| Formula | Case | Functional | Remark | log10 of the attempt frequency for reaction from the adsorbed state in s⁻¹ at 250 °C | Decadic logarithm of the rate coefficient in s⁻¹ for reaction out of the adsorbed state at 250 °C |
|---|---|---|---|---|---|
| bare tungsten(110) | reaction Hf(NMe2)4 → C8H23HfN4* + H* (by C-H scission; Hf(NMe2)4 = tetrakis(dimethylamido)hafnium) at a full inhibitor layer of CF3COOH (bound by CF3COOH → C2OF3* + O* + ½ H2; 3.4 per nm²), 10 Pa gas pressure, 1.48 nm² cell | transition-state theory on r2SCAN+rVV10 | not checked against measurements; from a constrained structure, not a true saddle; the adsorbed precursor is ionized, so this holds only at about one per cell; with estimated vibrations | 8.5 | 13.0 |